DFT results

[HSE06] Sc2TeO6 (space group P321): high-frequency relative permittivity = 3.77, refraction index = 1.94, n_max − n_min = 0.055, optical reflectivity at photon energies below Eg = 0.102, electronic polarisability = 12.2 Å³ per formula unit